Simulation summary

r2SCAN + Landauer transport run on F at the asymmetric 52.2° grain boundary (3 -4 0)/(2 -11 10) (Σ75) in bcc Mo, lowest arrangement found, 1.34 solute atoms per nm² (remark: this method missed its lab check on pure metals' clean boundaries) finished: RA_doped − RA_clean = 0.085 fΩ m², specific resistance = 1.03 fΩ m², mean reflection coefficient for electrons arriving from the (3 -4 0) grain = 55.1 %, mean reflection coefficient for electrons arriving from the (2 -11 10) grain = 54.4 %, ballistic Landauer conductance per unit area = 0.5324 ×10¹⁵ S/m²
PBEsol + Landauer transport run on interstitially dissolved oxygen at the asymmetric 70° boundary between (10 -6 -4 1) and (8 -6 -2 -9) facing planes in hcp ruthenium, site ranked 115 of 137 from the most stable by a learned potential, 0.99 solute atoms per nm² (remark: the same calculation in r2SCAN missed its lab check on pure metals' clean boundaries) finished: RA_doped − RA_clean = 0.066 fΩ m², specific resistance = 0.829 fΩ m², mean reflection coefficient for electrons arriving from the (10 -6 -4 1) grain = 53.8 %, mean reflection coefficient for electrons arriving from the (8 -6 -2 -9) grain = 59.4 %, ballistic Landauer conductance per unit area = 0.6823 ×10¹⁵ S/m²